Simulation summary

Calculations on Hf2FeCo2 in Immm with SevenNet-l3i5 (machine-learned potential) yield a shear modulus (Hill average) of 30.25 GPa, a Young's modulus (Hill average) of 85.76 GPa, a Poisson's ratio (Hill average) of 0.417, a longitudinal speed of sound in a polycrystal of 4.284 km/s, a transverse speed of sound in a polycrystal of 1.614 km/s and an elastic Debye temperature of 220.2 K. With EAM (force field), we obtain for TaPt in Pm-3m (remark: doubtful: the cell is unstable against strain in DFT) a shear modulus (Hill average) of 46.62 GPa, a Young's modulus (Hill average) of 129.5 GPa, an elastic constant C11 of 223.8 GPa, an elastic constant C12 of 180.2 GPa, an elastic constant C44 of 77.16 GPa and a Poisson's ratio (Hill average) of 0.389. With PET-OMat-S (machine-learned potential), we obtain for Ca4Ir2TiPtN4 in Fmmm a shear modulus (Hill average) of 59.87 GPa, a Young's modulus (Hill average) of 152.0 GPa, a Poisson's ratio (Hill average) of 0.269, a longitudinal speed of sound in a polycrystal of 5.187 km/s, a transverse speed of sound in a polycrystal of 2.915 km/s and an elastic Debye temperature of 378.8 K. With r²SCAN+D3(BJ), we obtain for C5H8Cl8Ta2O5 in P2_1/c a shear modulus (Hill average) of 4.77 GPa, a Young's modulus (Hill average) of 12.40 GPa and a Poisson's ratio (Hill average) of 0.300. With PET-OMat-S (machine-learned potential), we obtain for CaMgAu2Si2 in P-3m1 a shear modulus (Hill average) of 30.76 GPa, a Young's modulus (Hill average) of 80.73 GPa, an elastic constant C11 of 164.1 GPa, an elastic constant C12 of 69.45 GPa, an elastic constant C13 of 49.77 GPa and an elastic constant C33 of 64.92 GPa. Calculations on Ti4N3 in R-3m with PET-MAD-S 1.6 (machine-learned potential) yield a shear modulus (Hill average) of 117.3 GPa, a Young's modulus (Hill average) of 296.5 GPa, an elastic constant C11 of 401.8 GPa, an elastic constant C12 of 105.2 GPa, an elastic constant C13 of 122.3 GPa and an elastic constant C33 of 376.8 GPa. Calculations on Zr2Au4Ag3 in C2/m with PET-MAD-S 1.6 (machine-learned potential) yield a shear modulus (Hill average) of 33.26 GPa, a Young's modulus (Hill average) of 91.09 GPa, a Poisson's ratio (Hill average) of 0.369, a longitudinal speed of sound in a polycrystal of 3.505 km/s, a transverse speed of sound in a polycrystal of 1.596 km/s and an elastic Debye temperature of 203.3 K. With PET-OMat-S (machine-learned potential), we obtain for Cr7Ni in Im-3m a shear modulus (Hill average) of 101.0 GPa, a Young's modulus (Hill average) of 262.0 GPa, an elastic constant C11 of 326.3 GPa, an elastic constant C12 of 158.5 GPa, an elastic constant C44 of 114.4 GPa and a Poisson's ratio (Hill average) of 0.296. Calculations on TlPbBr3 in Pnma with SevenNet-0 (machine-learned potential) yield a shear modulus (Hill average) of 4.41 GPa, a Young's modulus (Hill average) of 12.00 GPa, a Poisson's ratio (Hill average) of 0.359, a longitudinal speed of sound in a polycrystal of 1.825 km/s, a transverse speed of sound in a polycrystal of 0.855 km/s and an elastic Debye temperature of 86.92 K. Calculations on ScLiIn2 in P4/mmm with MACE-MPA-0 (machine-learned potential) (remark: doubtful: it relaxed to a cell whose proportions differ from the given one's by over 8%) yield a shear modulus (Hill average) of 24.48 GPa, a Young's modulus (Hill average) of 62.47 GPa, an elastic constant C11 of 91.77 GPa, an elastic constant C12 of 0.51 GPa, an elastic constant C13 of 44.24 GPa and an elastic constant C33 of 62.19 GPa. Calculations on FeRh4CuGa2 in P4/mmm with PET-OMat-S (machine-learned potential) yield a shear modulus (Hill average) of 75.31 GPa, a Young's modulus (Hill average) of 199.5 GPa, an elastic constant C11 of 310.9 GPa, an elastic constant C12 of 100.7 GPa, an elastic constant C13 of 157.5 GPa and an elastic constant C33 of 251.2 GPa. Calculations on Ni2Pd in P2/m with EAM (force field) yield a shear modulus (Hill average) of 37.88 GPa, a Young's modulus (Hill average) of 104.7 GPa, a Poisson's ratio (Hill average) of 0.382, a longitudinal speed of sound in a polycrystal of 4.455 km/s, a transverse speed of sound in a polycrystal of 1.950 km/s and an elastic Debye temperature of 283.0 K.